At the r²SCAN+rVV10 level, Nb<sub>2</sub>Cu<sub>3</sub>K<sub>3</sub>Se<sub>8</sub> (space group C2/c) shows a ρ of 4.36 g/cm3, an energy above the lowest-energy combination of other phases of -2 meV per atom and a crystal binding energy relative to isolated atoms of 4.11 eV/atom.

According to r2SCAN meta-GGA, In<sub>3</sub>Si<sub>23</sub> (space group Pm-3n) has a plasma frequency anisotropy ω<sub>p</sub>,mid/ω<sub>p</sub>,max along the principal axes of 1, a solar absorptivity of a planar surface of 55 %, a T<sub>vis</sub> (daylight, 200 nm thick film) of 0.00 %, a −ε′/ε″ (555 nm) of 0.00, a R at 555 nm of 49 % and a variation of reflectance R with polarisation at 555 nm of 0 points.

According to r²SCAN+rVV10, CdBaSbH (space group P4/nmm) (remark: without spin-orbit coupling) has a calculated band gap of 0.10 eV.

At the PBEsol, harmonic level, BaMgTe2 (space group Pnma) (element: Te) shows a minimum PBEsol ω<sub>opt</sub> at Γ (< 0 if imaginary) of 32 1/cm, a highest zone-centre vibrational frequency in PBEsol neglecting LO–TO splitting of 272 1/cm, a lowest cell-doubling zone-boundary phonon frequency from PBEsol (imaginary frequencies given as negative) of 20 1/cm, a PBEsol frequency of the most unstable phonon mode (negative, or 0 if no mode is unstable) of 0 1/cm, a maximum phonon frequency (PBEsol) of 279 1/cm and a PBEsol mean phonon frequency ⟨ω⟩ of 108 1/cm.

According to Boltzmann equation in r²SCAN, Ir<sub>2</sub>PdF<sub>9</sub> (space group P321) (remark: without scattering by electrons or spins) has a max/min LTC anisotropy at 300 K (DFT-r2SCAN + BTE) of 1.77, a smallest eigenvalue of the κ<sub>L</sub> tensor at 300 K (r2SCAN-BTE) of 3.04 W/mK and an isotropic average of the lattice thermal conductivity at 300 K at the r2SCAN level of 3.82 W/mK.

At the TASK level, B3 aluminium arsenide shows a calculated TASK lowest direct band gap minus fundamental band gap of 1.35 eV.

At the r2SCAN meta-GGA level, Nd2NCl (space group P63/mmc) shows a phonon-limited resistivity at 300 K along the most conductive direction (r2SCAN) of 24.17 μΩ cm.

At the r2SCAN meta-GGA level, the (001) surface of Gd7Ir2Se2 (space group Imm2) shows an E<sub>surf</sub> of 0.80 J/m2.

At the Boltzmann equation in the hybrid HSE06 level, LaSiBO5 (space group P31) shows a κ<sub>C</sub>/(κ<sub>P</sub> + κ<sub>C</sub>) at 300 K (phonon BTE, HSE06) of 8.88 %, a κ<sub>L</sub> anisotropy (max/min) at 300 K from the HSE06 phonon BTE of 1.69, a smallest eigenvalue of κ<sub>lat</sub> (HSE06, phonon BTE, T = 300 K) of 3.41 W/mK, an average phonon linewidth-to-frequency ratio at 300 K from the Boltzmann transport equation with HSE06 of 1.55 % and a Tr(κ<sub>ph</sub>)/3 at 300 K at the HSE06 level of 4.19 W/mK.

At the r2SCAN meta-GGA level, Bi<sub>2</sub>CoY<sub>6</sub> (space group P-62m) shows a formation energy of -0.55 eV/atom.

According to r²SCAN+rVV10, ordered Hg<sub>0.8</sub>Cd<sub>0.2</sub>Se (space group I-4m2) has a formation energy of -0.33 eV/atom.

At the r2SCAN meta-GGA level, double perovskite IrFeCa<sub>2</sub>O<sub>6</sub>(11-3) surface shows an E<sub>surf</sub> of 1.39 J/m2.

At the r2SCAN meta-GGA level, α-CrSr<sub>2</sub>O<sub>4</sub> (space group I4/mmm) shows a ρ of 5.38 g/cm3, an energy above the lowest-energy combination of other phases of -11 meV per atom, a crystal binding energy relative to isolated atoms of 5.43 eV/atom and a N(E<sub>F</sub>) of 0.22 per eV per atom.

At the r²SCAN+DMFT at 600 K with a fixed double counting, paramagnetic, with an assumed rate for phonons level, AlCo<sub>4</sub>Fe<sub>3</sub> (space group P4/mmm) shows a paramagnetic ρ<sub>DMFT</sub>(600 K) of 136 μΩ cm and a paramagnetic DMFT Seebeck coefficient at 600 K of -10 μV/K.

At the r²SCAN, for the best-conducting or the mean polarisation level, Mn3Co4Si (space group I4/mmm) (remark: above a zero of ε1 at 1.42 eV that is too damped to count) shows a lowest plasmon energy (best-conducting or mean polarization) of 17.36 eV.

According to r2SCAN meta-GGA, Zr<sub>7</sub>N<sub>8</sub> (space group P-1) has a ρ of 6.57 g/cm3, an energy above the lowest-energy combination of other phases of 3 meV per atom, a crystal binding energy relative to isolated atoms of 7.09 eV/atom and a N(E<sub>F</sub>) of 0.23 per eV per atom.